Simulation summary

* Ru2 adsorbed on the fluorinated α-Al$_{2}$O$_{3}$(0001) surface with 15.3 bridging F atoms per nm², no chemical reaction with the support: HSE06+D3(BJ)//r2SCAN+rVV10 (remark: the same calculation in r2SCAN+rVV10 missed its lab check) energy difference between heaped or upright and flat-lying structures (former minus latter) 0.00 eV
* In_5 cluster on the clean distorted cubic TaN(100) surface, no chemical reaction with the support: RPBE (remark: the same calculation in r2SCAN+rVV10 missed its lab check; a soft, vacancy-free slab, unlike the real crystal) energy difference between heaped or upright and flat-lying structures (former minus latter) 0.24 eV
* Sn4 cluster adsorbed on clean RuO$_{2}$(110), no chemical reaction with the support: r2SCAN+rVV10 (remark: this method missed its lab check; the slab's magnetism may be an artefact; the heaped form may be barely stable, or a saddle) energy difference between heaped or upright and flat-lying structures (former minus latter) 1.67 eV
* Zn4 cluster adsorbed on clean GaAs(110), no chemical reaction with the support: r2SCAN+rVV10 (remark: this method missed its lab check; may include a change of the surface itself; the flat form isn't level) energy difference between heaped or upright and flat-lying structures (former minus latter) 0.37 eV
* Ag_3 on β-Si$_{3}$N$_{4}$(10$\bar{1}$0) (4.5 NH$_{2}$ nm⁻² and 4.5 NH nm⁻²), no chemical reaction with the support: PBEsol (remark: the same calculation in r2SCAN+rVV10 missed its lab check; may include a change of the surface itself) energy difference between heaped or upright and flat-lying structures (former minus latter) 0.56 eV
* Zn_3/SiO$_{2}$(101) (α-cristobalite, 2.4 OSiMe3 nm⁻², 2.4 OH nm⁻²), no chemical reaction with the support: rev-vdW-DF2 (remark: the same calculation in r2SCAN+rVV10 missed its lab check; may include a change of the surface itself; an atom lies within the surface; the flat form isn't level) energy difference between heaped or upright and flat-lying structures (former minus latter) -0.04 eV
* adsorbed Bi cluster of size n = 4 on an isolated MoS$_{2}$ monolayer with a 1/16 fraction of S vacancies in its top S plane, no chemical reaction with the support: PBEsol (remark: the same calculation in r2SCAN+rVV10 missed its lab check; only one of the forms has an atom in the vacancy) energy difference between heaped or upright and flat-lying structures (former minus latter) -2.41 eV
* 4-atom Nb nucleus on a Ti(0001) substrate, no chemical reaction with the support: RPBE (remark: the same calculation in r2SCAN+rVV10 missed its lab check; the slab's magnetism may be an artefact) energy difference between heaped or upright and flat-lying structures (former minus latter) 1.38 eV